Calculated properties

1. H-adsorbed GaN(10$\bar{1}$0) (θ = 8.1 H/nm², initially adsorbate-free surface), 0.99 nm² slab cell: HSE06//r2SCAN+rVV10 E$_{v}$ of the slab's upper half relative to E$_{vac}$ -6.61 eV, LUMO energy of the top half of the slab with respect to the vacuum level -2.33 eV